GaAs, temperature: 300, bands: hse06, carriers: electrons, doping: 18 by phonons at Γ and the response to a field (r2SCAN) => static permittivity, as AMSET was given it 13.6, polar phonon's effective energy 36 meV
KAg3Sn4Si6As12 [R3m], temperature: 300, bands: hse06, carriers: holes, doping: 19 by phonons at Γ and the response to a field (r2SCAN+rVV10) => static permittivity, as AMSET was given it 17.0, polar phonon's effective energy 14 meV
ZnAs [Pbca], temperature: 900, bands: hse06, carriers: holes, doping: 19 by phonons at Γ and the response to a field (r2SCAN+rVV10) => static permittivity, as AMSET was given it 22.6, polar phonon's effective energy 20 meV
ScGeSbTe4 [Pnma], temperature: 900, bands: hse06, carriers: holes, doping: 19 by phonons at Γ and the response to a field (r2SCAN) => static permittivity, as AMSET was given it 30.5, polar phonon's effective energy 15 meV
GaP, temperature: 300, bands: hse06, carriers: holes, doping: 19 by phonons at Γ and the response to a field (r2SCAN) => static permittivity, as AMSET was given it 11.4, polar phonon's effective energy 49 meV
Sr3LuBi3 [R3c] by phonons at Γ and the response to a field (r2SCAN+rVV10) => static permittivity, as AMSET was given it 23.2, polar phonon's effective energy 15 meV
RhAsSe [P213], temperature: 600, bands: hse06, carriers: electrons, doping: 19 by phonons at Γ and the response to a field (r2SCAN) => static permittivity, as AMSET was given it 22.5, polar phonon's effective energy 31 meV
scheelite-type PbWO4 [I41/a], temperature: 900, bands: hse06, carriers: electrons, doping: 19 by phonons at Γ and the response to a field (r2SCAN+U) => static permittivity, as AMSET was given it 23.8, polar phonon's effective energy 31 meV
HgZnSeS [R3m] by phonons at Γ and the response to a field (r2SCAN+rVV10) => static permittivity, as AMSET was given it 14.1, polar phonon's effective energy 22 meV
YAgMgTe3 [R3m], temperature: 600, bands: hse06, carriers: electrons, doping: 19 by phonons at Γ and the response to a field (r2SCAN) => static permittivity, as AMSET was given it 12.3, polar phonon's effective energy 23 meV
Zn2BiSb3 [P41], temperature: 900, bands: hse06, carriers: electrons, doping: 19 by phonons at Γ and the response to a field (r2SCAN) => static permittivity, as AMSET was given it 15.3, polar phonon's effective energy 16 meV
2H-BaNiO3, temperature: 600, bands: hse06, carriers: electrons, doping: 19 by phonons at Γ and the response to a field (r2SCAN+U+rVV10) => static permittivity, as AMSET was given it 27.7, polar phonon's effective energy 31 meV
Tl2InGaTe4 [P42/mcm] by phonons at Γ and the response to a field (r2SCAN+rVV10) => static permittivity, as AMSET was given it 30.4, polar phonon's effective energy 9 meV
TlCuHfSe3 [Cmcm], temperature: 600, carriers: electrons, doping: 19 by phonons at Γ and the response to a field (r2SCAN+rVV10) => static permittivity, as AMSET was given it 38.9, polar phonon's effective energy 17 meV
K2Hg3NiO6 [R-3], temperature: 600, bands: hse06, carriers: electrons, doping: 19 by phonons at Γ and the response to a field (r2SCAN+U) => static permittivity, as AMSET was given it 8.1, polar phonon's effective energy 36 meV
AgGaTeS [Cc], temperature: 900, bands: hse06, carriers: electrons, doping: 19 by phonons at Γ and the response to a field (r2SCAN) => static permittivity, as AMSET was given it 11.0, polar phonon's effective energy 28 meV
CuGaTeSe [Cc], temperature: 600, bands: hse06, carriers: holes, doping: 19 by phonons at Γ and the response to a field (r2SCAN+rVV10) => static permittivity, as AMSET was given it 12.8, polar phonon's effective energy 27 meV
Zn4SbTe2I [I-42m], temperature: 900, bands: hse06, carriers: electrons, doping: 19 by phonons at Γ and the response to a field (r2SCAN) => static permittivity, as AMSET was given it 11.6, polar phonon's effective energy 17 meV
LiCuCl4 [P21/c] by phonons at Γ and the response to a field (r2SCAN+U+rVV10) => static permittivity, as AMSET was given it 9.1, polar phonon's effective energy 24 meV
BaHfTe3 [Pnma], temperature: 600, bands: hse06, carriers: electrons, doping: 19 by phonons at Γ and the response to a field (r2SCAN+rVV10) => static permittivity, as AMSET was given it 55.7, polar phonon's effective energy 16 meV
BaGe2As2 [P42mc], temperature: 300, bands: hse06, carriers: electrons, doping: 19 by phonons at Γ and the response to a field (r2SCAN) => static permittivity, as AMSET was given it 19.8, polar phonon's effective energy 16 meV
Pb2TeS [Pmn21], temperature: 900, bands: hse06, carriers: holes, doping: 19 by phonons at Γ and the response to a field (r2SCAN) => static permittivity, as AMSET was given it 99.7, polar phonon's effective energy 18 meV
Cu2BeGeS4 [I-42m] by phonons at Γ and the response to a field (r2SCAN) => static permittivity, as AMSET was given it 10.0, polar phonon's effective energy 50 meV
KNaAl2Sb8 [P21/m] by phonons at Γ and the response to a field (r2SCAN+rVV10) => static permittivity, as AMSET was given it 15.3, polar phonon's effective energy 14 meV
ZnAu2O4 [C2/m], temperature: 900, bands: hse06, carriers: electrons, doping: 19 by phonons at Γ and the response to a field (r2SCAN) => static permittivity, as AMSET was given it 10.9, polar phonon's effective energy 38 meV
Hf3Ni3Sb4 [I-43d], temperature: 300, bands: hse06, carriers: electrons, doping: 19 by phonons at Γ and the response to a field (r2SCAN) => static permittivity, as AMSET was given it 43.5, polar phonon's effective energy 20 meV
Li3PbBi3Te7 [R3], temperature: 600, bands: hse06, carriers: electrons, doping: 19 by phonons at Γ and the response to a field (r2SCAN) => static permittivity, as AMSET was given it 139.2, polar phonon's effective energy 17 meV
Tl2SiTe3 [Pnma], temperature: 600, bands: hse06, carriers: electrons, doping: 19 by phonons at Γ and the response to a field (r2SCAN+rVV10) => static permittivity, as AMSET was given it 23.0, polar phonon's effective energy 11 meV
TlYTe2 [R-3m], temperature: 600, bands: hse06, carriers: holes, doping: 19 by phonons at Γ and the response to a field (r2SCAN+rVV10) => static permittivity, as AMSET was given it 19.7, polar phonon's effective energy 16 meV
IrSbTe [P213], temperature: 900, bands: hse06, carriers: holes, doping: 19 by phonons at Γ and the response to a field (r2SCAN) => static permittivity, as AMSET was given it 23.3, polar phonon's effective energy 24 meV
CsSnAs [P63mc], temperature: 600, bands: hse06, carriers: holes, doping: 19 by phonons at Γ and the response to a field (r2SCAN) => static permittivity, as AMSET was given it 12.0, polar phonon's effective energy 14 meV
Sn3TeSe2 [Pnma], temperature: 600, bands: hse06, carriers: electrons, doping: 19 by phonons at Γ and the response to a field (r2SCAN+rVV10) => static permittivity, as AMSET was given it 33.0, polar phonon's effective energy 19 meV